First-principles data

When germanium(IV) oxide (GeO₂) in P1 is calculated with HSE06, the theoretical Eg (direct) is 5.740 eV. Experiment gives GeO2 (rutile, P42/mnm) a band gap of 4.68 eV.
When CsCdTlCl6 in P312 (+1.5% biaxial strain in the (0001) plane) is calculated with optB88-vdW, the theoretical band gap is 2.35 eV.
When Al1 Mg2 Na1 Te4 in I-42m is calculated with PBEsol, the static relative permittivity is 8.1.
When CuGa3P2Se2 in P-4m2 is calculated with PBEsol, the hole eff. mass (directional harmonic avg.) is 0.188 m0, the Hill shear modulus is 39.64 GPa, the Hill Young's modulus EH is 101.7 GPa, the C11 is 139.6 GPa and the C12 is 33.73 GPa.
We ran SevenNet-0 (machine-learned potential) on CaLa2Cd3 in P4/mmm (on the lattice of CaLa2Zn3) and found that its min. optical phonon freq. at Γ (imag. as negative) is 48.87 1/cm.
When Ba1 Pt1 Si1 Zn2 in I4mm is calculated with HSE06, the theoretical band gap is 0.00 eV.
When Cd3 Mg1 Se3 Te1 in P3m1 is calculated with GW (G0W0@r²SCAN), the theoretical band gap is 1.38 eV.
We ran HSE06+D3(BJ) on bromine(V) fluoride (BrF₅) in Cmc2₁ (under 3 GPa) and found that its theoretical band gap is 5.47 eV.